Computed values

| Crystal | Symmetry | System | Functional | Remark | Result |
|---|---|---|---|---|---|
| 4H-SiC | P63mc | Cl on C's site next to a vacancy of C, in its lowest form at each charge | hybrid DFT (HSE06) | not checked against measurements | P_min (q = +3, EF at VBM), lowest principal value of the elastic dipole tensor Pij (P > 0 for expansion) 4.2 eV; second-largest principal value of the elastic dipole tensor Pij at q = +3 with the Fermi level at the valence band edge (positive sign for expansion) 11.5 eV; largest principal value of the elastic dipole tensor in charge state +3 with the Fermi level at the VBM (positive for lattice expansion) 22.7 eV |
| bixbyite indium(III) oxide | - | vacancy-vacancy pair (V_O–V_O), lowest-energy configuration for each charge state | DFT (r2SCAN) | the pair may not be bound; not checked against measurements | P_min (q = +4, EF at VBM), lowest principal value of the elastic dipole tensor Pij (P > 0 for expansion) 7.8 eV; second-largest principal value of the elastic dipole tensor Pij at q = +4 with the Fermi level at the valence band edge (positive sign for expansion) 11.8 eV; largest principal value of the elastic dipole tensor in charge state +4 with the Fermi level at the VBM (positive for lattice expansion) 14.8 eV |
| diamond-cubic germanium | - | Y at a substitutional site, lowest-energy configuration for each charge state | DFT (r2SCAN) | - | P_min (q = +1, EF at VBM), lowest principal value of the elastic dipole tensor Pij (P > 0 for expansion) -6.2 eV; second-largest principal value of the elastic dipole tensor Pij at q = +1 with the Fermi level at the valence band edge (positive sign for expansion) 13.0 eV; largest principal value of the elastic dipole tensor in charge state +1 with the Fermi level at the VBM (positive for lattice expansion) 13.0 eV |
| diamond cubic silicon | Fd-3m | Nb at a substitutional site, lowest-energy configuration for each charge state | DD-r2SCAN | - | lowest principal elastic dipole moment at charge 0 (positive sign: defect expands the lattice) 5.3 eV; second-largest principal component of the elastic dipole tensor for charge state 0 (positive if the defect expands the lattice) 5.3 eV; maximum eigenvalue of the elastic dipole tensor Pij for q = 0 (positive = expansive) 8.4 eV |
| monoclinic zirconium dioxide | - | interstitial Ni atom, at the global minimum of its migration energy profile | hybrid DFT (HSE06) | not checked against measurements | lowest principal elastic dipole moment at charge 0 (positive sign: defect expands the lattice) 3.2 eV; second-largest principal component of the elastic dipole tensor for charge state 0 (positive if the defect expands the lattice) 4.7 eV; maximum eigenvalue of the elastic dipole tensor Pij for q = 0 (positive = expansive) 12.9 eV |
| InGaZnO4 (IGZO) | P2/m | Hf-vacancy pair (Hf_In–V_Ga), cation-ordered cell, minimum-energy defect configuration for every charge state | HSEsol | not checked against measurements | P_min (q = -2, EF at VBM), lowest principal value of the elastic dipole tensor Pij (P > 0 for expansion) -6.1 eV; second-largest principal value of the elastic dipole tensor Pij at q = -2 with the Fermi level at the valence band edge (positive sign for expansion) 5.0 eV; largest principal value of the elastic dipole tensor in charge state -2 with the Fermi level at the VBM (positive for lattice expansion) 11.5 eV |
| diamond (carbon) | - | O-O pair (O_C–O_C), lowest-energy configuration for each charge state | DD-r2SCAN | - | P_min (q = +1, EF at VBM), lowest principal value of the elastic dipole tensor Pij (P > 0 for expansion) -5.7 eV; second-largest principal value of the elastic dipole tensor Pij at q = +1 with the Fermi level at the valence band edge (positive sign for expansion) 17.3 eV; largest principal value of the elastic dipole tensor in charge state +1 with the Fermi level at the VBM (positive for lattice expansion) 25.6 eV |
| monoclinic gallium(III) oxide | - | interstitial Mn atom, at the global minimum of its migration energy profile | DFT (r2SCAN) | a rival form or path lies close; the supercell may bias an open shell's anisotropy; not checked against measurements | P_min (q = +2, EF at VBM), lowest principal value of the elastic dipole tensor Pij (P > 0 for expansion) 11.6 eV; second-largest principal value of the elastic dipole tensor Pij at q = +2 with the Fermi level at the valence band edge (positive sign for expansion) 19.3 eV; largest principal value of the elastic dipole tensor in charge state +2 with the Fermi level at the VBM (positive for lattice expansion) 27.4 eV |
| hexagonal gallium(III) nitride | - | Ge-H pair (Ge_Ga–H_i), lowest-energy configuration for each charge state | DD-r2SCAN | the pair may not be bound; not checked against measurements | P_min (q = +2, EF at VBM), lowest principal value of the elastic dipole tensor Pij (P > 0 for expansion) 6.9 eV; second-largest principal value of the elastic dipole tensor Pij at q = +2 with the Fermi level at the valence band edge (positive sign for expansion) 9.1 eV; largest principal value of the elastic dipole tensor in charge state +2 with the Fermi level at the VBM (positive for lattice expansion) 9.6 eV |
| wurtzite aluminum nitride | P6_3mc | Al-site vacancy, lowest-energy configuration for each charge state | DFT (r2SCAN) | not checked against measurements | P_min (q = -3, EF at VBM), lowest principal value of the elastic dipole tensor Pij (P > 0 for expansion) -13.6 eV; second-largest principal value of the elastic dipole tensor Pij at q = -3 with the Fermi level at the valence band edge (positive sign for expansion) 22.0 eV; largest principal value of the elastic dipole tensor in charge state -3 with the Fermi level at the VBM (positive for lattice expansion) 22.0 eV |
| monoclinic hafnia | - | interstitial C atom, lowest-energy configuration for each charge state | DFT (r2SCAN) | the supercell may bias an open shell's anisotropy; not checked against measurements | P_min (q = +1, EF at VBM), lowest principal value of the elastic dipole tensor Pij (P > 0 for expansion) 1.3 eV; second-largest principal value of the elastic dipole tensor Pij at q = +1 with the Fermi level at the valence band edge (positive sign for expansion) 6.3 eV; largest principal value of the elastic dipole tensor in charge state +1 with the Fermi level at the VBM (positive for lattice expansion) 11.2 eV |
| quartz (silicon dioxide) | P3_221 | B-Cu pair (B_Si–Cu_i), lowest-energy configuration for each charge state | hybrid DFT (HSE06) | the supercell may bias an open shell's anisotropy; not checked against measurements | P_min (q = +1, EF at VBM), lowest principal value of the elastic dipole tensor Pij (P > 0 for expansion) -5.5 eV; second-largest principal value of the elastic dipole tensor Pij at q = +1 with the Fermi level at the valence band edge (positive sign for expansion) -3.2 eV; largest principal value of the elastic dipole tensor in charge state +1 with the Fermi level at the VBM (positive for lattice expansion) 1.6 eV |
| zinc-blende InP | F-43m | Al on In's site next to a vacancy of In, in the lowest form on its migration path | hybrid DFT (HSE06) | the same calculation in r2SCAN missed its lab check | P_min (q = -3, EF at VBM), lowest principal value of the elastic dipole tensor Pij (P > 0 for expansion) -13.5 eV; second-largest principal value of the elastic dipole tensor Pij at q = -3 with the Fermi level at the valence band edge (positive sign for expansion) -13.1 eV; largest principal value of the elastic dipole tensor in charge state -3 with the Fermi level at the VBM (positive for lattice expansion) -11.9 eV |
| corundum (aluminum oxide) | - | Ca incorporated on the Al sublattice, lowest-energy configuration for each charge state | hybrid DFT (HSE06) | the supercell may bias an open shell's anisotropy; not checked against measurements | P_min (q = +1, EF at VBM), lowest principal value of the elastic dipole tensor Pij (P > 0 for expansion) 16.3 eV; second-largest principal value of the elastic dipole tensor Pij at q = +1 with the Fermi level at the valence band edge (positive sign for expansion) 21.7 eV; largest principal value of the elastic dipole tensor in charge state +1 with the Fermi level at the VBM (positive for lattice expansion) 27.1 eV |
| beta-silicon nitride | - | Cr incorporated on the Si sublattice, lowest-energy configuration for each charge state | DD-r2SCAN | the supercell may bias an open shell's anisotropy; not checked against measurements | P_min (q = -2, EF at VBM), lowest principal value of the elastic dipole tensor Pij (P > 0 for expansion) 13.5 eV; second-largest principal value of the elastic dipole tensor Pij at q = -2 with the Fermi level at the valence band edge (positive sign for expansion) 22.4 eV; largest principal value of the elastic dipole tensor in charge state -2 with the Fermi level at the VBM (positive for lattice expansion) 23.0 eV |
| hexagonal La2O3 | P-3m1 | vacancy of O next to interstitial H, in its lowest form at each charge | DD-r2SCAN | the spin is unsure; the supercell may bias an open shell's anisotropy; not checked against measurements | P_min (q = -2, EF at VBM), lowest principal value of the elastic dipole tensor Pij (P > 0 for expansion) 2.6 eV; second-largest principal value of the elastic dipole tensor Pij at q = -2 with the Fermi level at the valence band edge (positive sign for expansion) 7.7 eV; largest principal value of the elastic dipole tensor in charge state -2 with the Fermi level at the VBM (positive for lattice expansion) 7.7 eV |